{"compound": "adsorbed TMA on clean copper (100)", "system": "coverage 0.99 per nm², intact", "method": "rev-vdW-DF2", "remark": "the same calculation in r2SCAN+rVV10 missed its lab check; counts from the monomer, though the vapour can be largely dimers", "binding energy to the surface (negative if bound) [eV]": -0.99}
{"compound": "Si0.5Ge0.5(100)-(2×1) surface with one H on each dimer atom, after F has replaced 1.6 H per nm²", "system": "1.23 nm² cell", "method": "r2SCAN+rVV10", "remark": "one random arrangement of the alloy", "number of severed backbonds in the slab cell": 0.0}